Calculated properties

CoFeCr4S8 in F-43m / DFT-r2SCAN / E_form -0.94 eV atom⁻¹